Calculated properties

## GeSi2C2Sn (#156), substitutional phosphorus on the carbon site (next to 4 Si), 1 in every 8 substituted
vdW-DF-cx results
electronic density of states near the Fermi level (within about 0.4 eV): 0.131 states/eV per atom

## ordered Hf0.2Ti0.8N (#166), neutral nitrogen vacancy (site 1 of 3), 40-atom simulation cell
r2SCAN+SOC results
electronic density of states near the Fermi level (within about 0.4 eV): 0.398 states/eV per atom

## Ti3CN2 (#139)
PBEsol results
electronic density of states near the Fermi level (within about 0.4 eV): 0.332 states/eV per atom

## Hf5NbC6 (#164)
PBEsol results
electronic density of states near the Fermi level (within about 0.4 eV): 0.210 states/eV per atom

## InBP2 (R3m), Ge substituting for In, 1 in 7
PBEsol results
electronic density of states near the Fermi level (within about 0.4 eV): 0.164 states/eV per atom

## ordered Hf0.5Zr0.5N (#187), substitutional carbon on the nitrogen site, 25% C-doped
rSCAN results
electronic density of states near the Fermi level (within about 0.4 eV): 0.243 states/eV per atom

## body-centered cubic Mo
r2SCAN results
electronic density of states near the Fermi level (within about 0.4 eV): 0.607 states/eV per atom

## LiAl (#166), substitutional mercury on the aluminum site, +2% biaxial strain in the (111) plane, 1/16 doping
PBEsol results
electronic density of states near the Fermi level (within about 0.4 eV): 0.152 states/eV per atom